DFT results

compound	symmetry	functional	remark	formation enthalpy [eV per atom]	measured
LiFeSn2O6	R3	r2SCAN+rVV10	not the ground state	-1.87	-
AgAuSn	I4mm	DFT-HSE06	doubtful: it includes the strain energy of another functional's geometry	-0.04	-
Mg6SiAl	No. 123	mBEEF	-	0.04	-
K2GeH6	No. 164	RPA@r2SCAN	-	-0.04	-
Sn3PbSe3S	No. 38	DFT-r2SCAN	-	-0.48	-
GaB3PAs3	No. 8	DFT-r2SCAN	-	-0.12	-
Ir2PdSi2	No. 164	DFT-r2SCAN	-	-0.57	-
Ca2SrBaP2O	No. 107	DFT-r2SCAN	-	-1.92	-
ZnMoTiHf	No. 99	DFT-PBEsol	-	-0.19	-
WMo3O12	No. 6	DFT-PBEsol	-	-2.03	-
L12 tantalum trialuminide	-	DFT-PBEsol	-	-0.15	TaAl3 (I4/mmm): formation enthalpy = -95.3 kJ/mol (298 K, Knudsen effusion mass spectrometry)
AlWNb	No. 42	MACE-MPA-0 (machine-learned potential)	-	-0.11	-
Ga2B2As3Sb	No. 8	OFR2	doubtful: it includes the strain energy of another functional's geometry	0.00	-
CuNbHf	No. 129	DFT-PBEsol	-	-0.10	-
PtHf3Se8	No. 164	DFT (LDA)	doubtful: it includes the strain energy of another functional's geometry	-1.08	-
potassium bismuth sulfide (KBiS2)	No. 164	DFT (LDA)	-	-0.89	-